Computed values

Ni₆GaSn (P4/mmm), 119Sn Mössbauer spectroscopy by r2SCAN => Sn Mössbauer isomer shift with respect to CaSnO₃ or SnO₂ 1.41 mm/s, Sn quadrupole splitting -0.21 mm/s, main component Vzz of the EFG tensor at Sn 2.51 ×10²¹ V/m², EFG asymmetry (Sn) 0.00
La₂Pd₄Zn₃Sn (P4̄m2), 119Sn Mössbauer spectroscopy by r2SCAN => Sn Mössbauer isomer shift with respect to CaSnO₃ or SnO₂ 1.75 mm/s, Sn quadrupole splitting 0.42 mm/s, main component Vzz of the EFG tensor at Sn -5.06 ×10²¹ V/m², EFG asymmetry (Sn) 0.00
K₃SnIrCl₈ (Pmn2₁), 119Sn Mössbauer spectroscopy by r2SCAN+rVV10 => Sn Mössbauer isomer shift with respect to CaSnO₃ or SnO₂ 1.94 mm/s, Sn quadrupole splitting 2.26 mm/s, main component Vzz of the EFG tensor at Sn -27.2 ×10²¹ V/m², EFG asymmetry (Sn) 0.13
LaY₂Sn (P4/mmm), 119Sn Mössbauer spectroscopy by r2SCAN => Sn Mössbauer isomer shift with respect to CaSnO₃ or SnO₂ 1.66 mm/s, Sn quadrupole splitting -0.29 mm/s, main component Vzz of the EFG tensor at Sn 3.53 ×10²¹ V/m², EFG asymmetry (Sn) 0.00
SrAgAlSn2 (I-4m2), 119Sn Mössbauer spectrum by r2SCAN => Sn Mössbauer isomer shift with respect to CaSnO₃ or SnO₂ 1.85 mm/s, Sn quadrupole splitting -1.02 mm/s, main component Vzz of the EFG tensor at Sn 10.9 ×10²¹ V/m², EFG asymmetry (Sn) 0.89
TlTiSnCl₆ (C2/c), 119Sn Mössbauer spectroscopy by r2SCAN+rVV10 => Sn Mössbauer isomer shift with respect to CaSnO₃ or SnO₂ 4.09 mm/s, Sn quadrupole splitting 0.58 mm/s, main component Vzz of the EFG tensor at Sn -6.20 ×10²¹ V/m², EFG asymmetry (Sn) 0.88
BaMgAlSn₂ (I4̄m2), 119Sn Mössbauer spectroscopy by r2SCAN => Sn Mössbauer isomer shift with respect to CaSnO₃ or SnO₂ 2.10 mm/s, Sn quadrupole splitting 1.61 mm/s, main component Vzz of the EFG tensor at Sn -18.1 ×10²¹ V/m², EFG asymmetry (Sn) 0.68
Y6Zn5Sn (Cmmm), 119Sn Mössbauer spectrum by r2SCAN => Sn Mössbauer isomer shift with respect to CaSnO₃ or SnO₂ 1.85 mm/s, Sn quadrupole splitting 0.19 mm/s, main component Vzz of the EFG tensor at Sn -2.23 ×10²¹ V/m², EFG asymmetry (Sn) 0.55
Ag₁₅Al₄Sn (P4/mmm), 119Sn Mössbauer spectroscopy by r2SCAN => Sn Mössbauer isomer shift with respect to CaSnO₃ or SnO₂ 2.11 mm/s, Sn quadrupole splitting -0.17 mm/s, main component Vzz of the EFG tensor at Sn 2.06 ×10²¹ V/m², EFG asymmetry (Sn) 0.00
Sc₂NiSn (P2₁/m), 119Sn Mössbauer spectroscopy by r2SCAN => Sn Mössbauer isomer shift with respect to CaSnO₃ or SnO₂ 1.75 mm/s, Sn quadrupole splitting -0.84 mm/s, main component Vzz of the EFG tensor at Sn 10.1 ×10²¹ V/m², EFG asymmetry (Sn) 0.08
Au₂Zn₃Sn₂ (P6₃/mmc), 119Sn Mössbauer spectroscopy by r2SCAN => Sn Mössbauer isomer shift with respect to CaSnO₃ or SnO₂ 2.37 mm/s, Sn quadrupole splitting -0.09 mm/s, main component Vzz of the EFG tensor at Sn 1.13 ×10²¹ V/m², EFG asymmetry (Sn) 0.00
Ba₂Sn₂As₂P (C2/m), 119Sn Mössbauer spectroscopy by r2SCAN+rVV10 => Sn Mössbauer isomer shift with respect to CaSnO₃ or SnO₂ 2.32 mm/s, Sn quadrupole splitting -0.43 mm/s, main component Vzz of the EFG tensor at Sn 4.93 ×10²¹ V/m², EFG asymmetry (Sn) 0.52
In₂Ga₉Sn (P4/mmm), 119Sn Mössbauer spectroscopy by r2SCAN => Sn Mössbauer isomer shift with respect to CaSnO₃ or SnO₂ 2.66 mm/s, Sn quadrupole splitting 0.07 mm/s, main component Vzz of the EFG tensor at Sn -0.84 ×10²¹ V/m², EFG asymmetry (Sn) 0.00
Nb14AlSn (P4/mmm), 119Sn Mössbauer spectrum by r2SCAN => Sn Mössbauer isomer shift with respect to CaSnO₃ or SnO₂ 1.42 mm/s, Sn quadrupole splitting 0.00 mm/s, main component Vzz of the EFG tensor at Sn -0.048 ×10²¹ V/m², EFG asymmetry (Sn) 0.00
Ti₃TaSn₂ (Cmmm), 119Sn Mössbauer spectroscopy by r2SCAN => Sn Mössbauer isomer shift with respect to CaSnO₃ or SnO₂ 1.60 mm/s, Sn quadrupole splitting -0.32 mm/s, main component Vzz of the EFG tensor at Sn 3.49 ×10²¹ V/m², EFG asymmetry (Sn) 0.79
Ba₂SnSbSe₅ (Cmc2₁), 119Sn Mössbauer spectroscopy by r2SCAN+rVV10 => Sn Mössbauer isomer shift with respect to CaSnO₃ or SnO₂ 2.38 mm/s, Sn quadrupole splitting 0.81 mm/s, main component Vzz of the EFG tensor at Sn -8.63 ×10²¹ V/m², EFG asymmetry (Sn) 0.90
LaSnSe (I4/mmm), 119Sn Mössbauer spectroscopy by r2SCAN+rVV10 => Sn Mössbauer isomer shift with respect to CaSnO₃ or SnO₂ 2.15 mm/s, Sn quadrupole splitting 1.84 mm/s, main component Vzz of the EFG tensor at Sn -21.8 ×10²¹ V/m², EFG asymmetry (Sn) 0.36
CaSnI4 (C2/m), 119Sn Mössbauer spectrum by r2SCAN+rVV10 => Sn Mössbauer isomer shift with respect to CaSnO₃ or SnO₂ 4.06 mm/s, Sn quadrupole splitting -0.05 mm/s, main component Vzz of the EFG tensor at Sn 0.58 ×10²¹ V/m², EFG asymmetry (Sn) 0.49
Ba5Ag2Sn (I4/mcm), 119Sn Mössbauer spectrum by r2SCAN => Sn Mössbauer isomer shift with respect to CaSnO₃ or SnO₂ 1.90 mm/s, Sn quadrupole splitting -0.06 mm/s, main component Vzz of the EFG tensor at Sn 0.67 ×10²¹ V/m², EFG asymmetry (Sn) 0.00
Sr₂TiSnO₆ (Fm3̄m), 119Sn Mössbauer spectroscopy by r2SCAN => Sn Mössbauer isomer shift with respect to CaSnO₃ or SnO₂ -0.01 mm/s, Sn quadrupole splitting 0.00 mm/s
Y₆Mg₅Sn (Cmmm), 119Sn Mössbauer spectroscopy by r2SCAN => Sn Mössbauer isomer shift with respect to CaSnO₃ or SnO₂ 1.81 mm/s, Sn quadrupole splitting -0.01 mm/s, main component Vzz of the EFG tensor at Sn 0.085 ×10²¹ V/m², EFG asymmetry (Sn) 0.38
Na₁₀EuSn₁₂ (I4̄3m), 119Sn Mössbauer spectroscopy by r2SCAN => Sn Mössbauer isomer shift with respect to CaSnO₃ or SnO₂ 2.27 mm/s, Sn quadrupole splitting 0.86 mm/s, main component Vzz of the EFG tensor at Sn -9.76 ×10²¹ V/m², EFG asymmetry (Sn) 0.65
SnSiF₆ (Fm3̄m), 119Sn Mössbauer spectroscopy by r2SCAN => Sn Mössbauer isomer shift with respect to CaSnO₃ or SnO₂ 4.80 mm/s, Sn quadrupole splitting 0.00 mm/s
AlSnO(BO3) (Pnma), 119Sn Mössbauer spectrum by r2SCAN => Sn Mössbauer isomer shift with respect to CaSnO₃ or SnO₂ 3.02 mm/s, Sn quadrupole splitting 1.76 mm/s, main component Vzz of the EFG tensor at Sn -21.1 ×10²¹ V/m², EFG asymmetry (Sn) 0.09
SnAs₄Se₇ (P3̄m1), 119Sn Mössbauer spectroscopy by r2SCAN+rVV10 => Sn Mössbauer isomer shift with respect to CaSnO₃ or SnO₂ 3.54 mm/s, Sn quadrupole splitting 0.11 mm/s, main component Vzz of the EFG tensor at Sn -1.27 ×10²¹ V/m², EFG asymmetry (Sn) 0.00
CaAu6Sn2 (P4/mmm), 119Sn Mössbauer spectrum by r2SCAN => Sn Mössbauer isomer shift with respect to CaSnO₃ or SnO₂ 1.70 mm/s, Sn quadrupole splitting -0.47 mm/s, main component Vzz of the EFG tensor at Sn 5.65 ×10²¹ V/m², EFG asymmetry (Sn) 0.00
In₄Ga₄Sn (I4/mmm), 119Sn Mössbauer spectroscopy by r2SCAN => Sn Mössbauer isomer shift with respect to CaSnO₃ or SnO₂ 2.83 mm/s
Heusler Co₂TiSn (Fm3̄m), 119Sn Mössbauer spectroscopy by r2SCAN => Sn Mössbauer isomer shift with respect to CaSnO₃ or SnO₂ 1.16 mm/s, Sn quadrupole splitting 0.00 mm/s
Zn₂In₂Sn (P4/mbm), 119Sn Mössbauer spectroscopy by r2SCAN => Sn Mössbauer isomer shift with respect to CaSnO₃ or SnO₂ 2.60 mm/s, Sn quadrupole splitting -0.48 mm/s, main component Vzz of the EFG tensor at Sn 5.74 ×10²¹ V/m², EFG asymmetry (Sn) 0.00
La₂Ir₄SnSb₃ (P4̄m2), 119Sn Mössbauer spectroscopy by r2SCAN => Sn Mössbauer isomer shift with respect to CaSnO₃ or SnO₂ 1.53 mm/s, Sn quadrupole splitting 0.88 mm/s, main component Vzz of the EFG tensor at Sn -10.6 ×10²¹ V/m², EFG asymmetry (Sn) 0.00
La₂AlSn (Amm2), 119Sn Mössbauer spectroscopy by r2SCAN => Sn Mössbauer isomer shift with respect to CaSnO₃ or SnO₂ 1.82 mm/s, Sn quadrupole splitting 0.66 mm/s, main component Vzz of the EFG tensor at Sn -7.35 ×10²¹ V/m², EFG asymmetry (Sn) 0.73
SrMgAu₂Sn (I4̄m2), 119Sn Mössbauer spectroscopy by r2SCAN => Sn Mössbauer isomer shift with respect to CaSnO₃ or SnO₂ 1.85 mm/s